Simulation summary

TlInCo4 (No. 187) (at 2 GPa) was studied in DFT-LDA, where its total magnetic moment per atom equals 0.6 μ_B/atom.
NiPtCoAl (No. 47) (-2% uniaxial strain along [001]) was studied in DFT-LDA, where its total magnetic moment per atom equals 0.4 μ_B/atom.
Within DFT (PBE), CrGaO3 (No. 161) (on the lattice of InCrO3) is found to have a total magnetic moment per atom of 0.6 μ_B/atom.
Ag2FeC2O6 (R-3) was studied in PBE+U, where its total magnetic moment per atom equals 0.0 μ_B/atom.